Cu(111) (clean surface), tricarbonyl(trimethylenemethane)ruthenium adsorbed on a full inhibitor layer of hexafluoroacetylacetone (enol) (bound by Hhfac → C5HO2F6* + ½ H2; 2.7 per nm²), less one molecule per cell,, 1.48 nm² cell, gas at 10 Pa by transition-state theory on rev-vdW-DF2//r2SCAN+rVV10 (remark: not checked against measurements; the inhibitors move aside, over an unknown barrier; with estimated vibrations) => log10 θ$_{mol}$,eq (fractional, non-reactive) at 250 °C -7.8